First-principles data

| crystal | space group | case | method | remark | total reaction energy per atom removed [eV] |
|---|---|---|---|---|---|
| HfF4 surface with (100) orientation | - | reaction Hf* + 4 F* + 2 CH3CN(g) → Hf vacancy + HfF4(CH3CN)2(g) at a top Hf atom (originally bonded to 6 F), A = 1.52 nm² per surface cell | RPBE//r²SCAN+rVV10 | not checked against measurements | 0.13 |
| bulk NiCl2 | R-3m | etch reaction NiCl2(s) + 2 NH3(g) → Ni(NH2)2(g) + 2 HCl(g) | r²SCAN+rVV10 | another spin state is close in energy | 4.72 |